{"compound": "TiMoCN", "space_group": "P3m1, #156", "method": "PET-MAD-S 1.6 (machine-learned potential)", "frequency of the lowest Γ-point optical mode (negative values denote imaginary frequencies) [cm^-1]": 183.2}
{"compound": "rock-salt AgCl", "system": "(001) biaxial strain, ε = +1%", "method": "PBE", "hole conductivity effective mass (directional harmonic mean) [m0]": 0.728, "strain energy per atom [meV/atom]": 0.396, "mean in-plane stress (negative in compression) [GPa]": 0.332}
{"compound": "MgZnO2", "space_group": "Pmn21, #31", "system": "uniaxial strain ε = +3% along [010]", "method": "PBE+D3(BJ)", "strain energy per atom [meV/atom]": 1.872, "uniaxial stress (tension positive) [GPa]": 1.831}
{"compound": "Ca2HfSnO6", "space_group": "Fm-3m, #225", "method": "PBEsol", "atomic volume [Å³ per atom]": 13}
{"compound": "Cd2SSe", "space_group": "P3m1, #156", "method": "LDA", "atomic volume [Å³ per atom]": 25}
{"compound": "GeSi2O6", "space_group": "C2, #5", "system": "(001) biaxial strain, ε = +0.8%", "method": "SevenNet-l3i5 (machine-learned potential)", "strain energy per atom [meV/atom]": 0.361, "mean in-plane stress (negative in compression) [GPa]": 0.553}
{"compound": "TlCu7O4", "space_group": "P2/m", "method": "HSEsol", "calculated smallest valence-to-conduction band gap at the same k-point [eV]": 1.629}
{"compound": "Rb5CuSe3", "space_group": "P-62m, #189", "system": "(11-20) biaxial strain, ε = +3%", "method": "PBEsol", "remark": "doubtful: the gap is so narrow that the bands may be inverted", "average electron effective mass [m0]": 0.20}